First-principles data

Compound & Space group & Case & Functional & Remark & Dissociative adsorption barrier of gas-phase H$_{2}$ (RPBE) [eV] & RPBE transition-state energy for H$_{2}$ dissociation [eV] & RPBE dissociative adsorption energy of H$_{2}$ (adjacent fragments) [eV] \\
\hline
(130)-oriented ThAl$_{4}$C$_{4}$ surface & I4/m & - & RPBE & on (130), next to C and Th & 0.347 & 0.35 & -0.50 \\
Pd6Ag3Sb & C2/m & (311) surface & RPBE & on (311), next to Pd & 0.09 & 0.09 & -0.52 \\
(001)-oriented TiGeSb surface & P4/nmm & - & RPBE & on (001), next to Sb and Ti & 1.22 & 1.22 & 1.03 \\